Simulation summary

Calculations on a substitutional N impurity at the O site adjacent to an O monovacancy (N_{O}–V_{O}) in monoclinic HfO2 (space group P2_1/c, monoclinic) (on the O site with 4 Hf neighbours at a mean 2.20 Å and the O site with 4 Hf neighbours at a mean 2.20 Å, net spin 1 μB at charge 0 and 0 μB at charge -1, in a metastable form at charge 0) with r2SCAN (remark: such barriers missed their lab check, and real ones can be far lower) yield a height of the crossing point above the initial-state minimum in the configuration coordinate diagram, electron capture at q = 0 of 0.07 eV and an electron capture barrier from Marcus theory (initial charge state 0) of 0.06 eV. Calculations on a substitutional Ag impurity at the Ti site (Ag_{Ti}) in rutile O2Ti (charge 0, spin 1/2, about D2h symmetry, nucleus: Ti with 6 O at 1.90 to 2.01 Å, 3.6 Å from the atom with the most spin, mean of 4 alike) with r²SCAN on HSE06 geometries (remark: hardly checked against measurements for such a metal; this charge is never the stable one; in a test radical the isotropic part was over 25% off the all-electron value) yield a ⁴⁷Ti Fermi contact term a_iso of -0.34 MHz and an axial component of the ⁴⁷Ti hyperfine tensor, (A∥ − a_iso)/2 of -0.68 MHz. With transition-state theory on HSE06-D3(BJ)//r²SCAN+rVV10, we obtain for the reaction N-SiF3* + NH3 → N-SiF2(NH2)* + HF (co-reactant's ligand exchange; following N-H* + SiF4 → N-SiF3* + HF; the grafted Si is bonded to one NH of the surface) on β-Si3N4(0001) with 6.0 NH2 and 6.0 NH per nm² (1.50 nm² cell) (remark: r2SCAN+rVV10 missed its lab check on barriers; the products lie above the transition state) a log10 reaction rate (s⁻¹ per free site, from the gas, 1 Torr, 100 °C) of -3.3, a log10 reaction rate (s⁻¹ per free site, from the gas, 1 Torr, 200 °C) of -2.4, a log10 reaction rate (s⁻¹ per free site, from the gas, 1 Torr, 300 °C) of -1.7, a log10 reaction rate (s⁻¹ per free site, from the gas, 1 Torr, 400 °C) of -1.3, a log10 of the rate constant (s⁻¹) for reaction from the adsorbed state at 100 °C of 3.1 and a log10 of the rate constant (s⁻¹) for reaction from the adsorbed state at 200 °C of 5.1. With r²SCAN ΔSCF, we obtain for a Ga atom (with a share of the trapped electrons; neighbours O at 1.87, 1.91 and 1.91 Å; nearest metal Ga at 2.52 Å; 2.47 Å from the defect) at interstitial H (charge -1; as a hydroxyl; nearest metals Zn at 2.3 Å, Ga at 2.5 Å, Ga at 3.1 Å, Zn at 3.4 Å and Ga at 3.4 Å) in a-GaZnO (Ga:Zn = 2:1) (remark: not checked against measurements; a learned potential made the glass; metals trap two of the electrons; without the cell's charged background, about 0.2 eV higher per unit of positive charge) a Ga 2p XPS binding energy shift vs. the mean over Ga atoms in the defect-free film of -0.63 eV. With ωB97X-D3(BJ), we obtain for the transition state of the gas-phase protolysis Sc(MeCp)3 + HCOOH → Sc(HCOO)(MeCp)2 + MeCpH (singlet path; MeCpH: 1-methylcyclopentadiene) a r_H–C (forming bond) of 1.45 Å and a Mayer bond order of the forming H-C bond of 0.42. With r²SCAN molecular dynamics, we obtain for a recoiling Se atom in WSe2 (2H polytype, bonded to 3 W, 150-atom cell at 0 K, at r2SCAN+rVV10's lattice, kicked along [0.7 0.3 -1 0.48], 31° from pointing at a bonded neighbour, on a line that passes 0.9 Å from the Se atom 4.6 Å ahead, one trajectory after a recoil of 67.5 eV) a recoil atom kinetic energy after 61.02 fs of 9.19 eV, a recoil atom kinetic energy after 93.95 fs of 5.47 eV, a recoil atom kinetic energy after 140.2 fs of 0.36 eV, a recoil atom kinetic energy after 206.88 fs of 1.80 eV, a recoil atom kinetic energy after 308.22 fs of 0.58 eV and a recoil atom kinetic energy after 463.01 fs of 0.79 eV. With r²SCAN+rVV10//rev-vdW-DF2, we obtain for the reaction MoI4(g) + 4 SiH3Cl(g) → MoSi2(s) + 2 SiCl2(g) + 6 H2(g) + 2 I2(g) (remark: this method missed its lab check, putting depositions too far uphill) a ΔE_elec of reaction of 3.04 eV, a free energy change of the reaction at 200 °C, 1 bar of each gas of 0.15 eV, a free energy change of the reaction at 300 °C, 1 bar of each gas of -0.38 eV and a free energy change of the reaction at 400 °C, 1 bar of each gas of -0.92 eV. With r2SCAN, we obtain for interstitial O near the orthorhombic HfO2(100)/amorphous SiO2 interface (5.6 Å into the orthorhombic HfO2 from interface 2, bonded to 3 Hf + 1 O at charge 0, bonded to 3 Hf at charge -2) (remark: one site in one model; a metastable level in HSE06; the same calculation in HSE06 missed its lab check) a Fermi energy, from the orthorhombic HfO2 VBM, at which charge states 0 and -1 are equally stable of 1.87 eV and a Fermi energy, from the orthorhombic HfO2 VBM, at which charge states -1 and -2 are equally stable of 1.16 eV. Calculations on gaseous TiCl3(hmds) (name: (bis(trimethylsilyl)amido)trichlorotitanium) with ωB97M-V without VV10//ωB97X-D3(BJ) yield a molecular dipole moment of 4.09 D. With r²SCAN+rVV10 on rescaled r²SCAN geometries, we obtain for interstitial Br in VSi2 (space group P6222) (Br takes a site of Si and pushes that atom out, under 1 bar each of HBr and H2, if no compound forms) (remark: not checked against measurements; the lowest interstitial has a host atom off its site, which may take a high barrier to reach; in the undisturbed crystal it would dissolve less, bind to vacancies much more strongly and perhaps move faster) a log10 of the bromine solubility (atoms per host atom) at 100 °C of -119.0, a log10 of the bromine solubility (atoms per host atom) at 400 °C of -68.3 and a log10 of the bromine solubility (atoms per host atom) at 800 °C of -44.6. With LDA, we obtain for wurtzite AlN co-doped with Li (2.08% of cation sites) and Ti (4.17% of cation sites) (stress-free, one quasi-random Al45Ti2LiN48 cell, lowest unconstrained path found for polarization reversal in 48 formula units) (remark: not checked against measurements) a polarization reversal barrier of 84.4 meV per formula unit. With r2SCAN, we obtain for charge-compensated Pr-doped tetragonal HfO2 (P42/nmc) with Pr on 18.8% of cation sites and vacancies on 4.69% of O sites (stress-free, one quasi-random Hf26Pr6O61 cell) (remark: the same calculation in r2SCAN+rVV10 missed its lab check; the tetragonal cell is distorted, and is tetragonal only on average; nearer to cubic than to tetragonal) a mean static k value at fixed strain of 28.0, a smallest principal static relative permittivity, strain-clamped of 24.6, an intermediate principal low-frequency dielectric constant at constant strain, ionic plus electronic of 26.8 and a largest principal static relative permittivity ε^S of 32.6.